Q: What does r2SCAN give for NbInO₃ (Pca2₁)?
A: The volume is 15.0 Å^3/atom.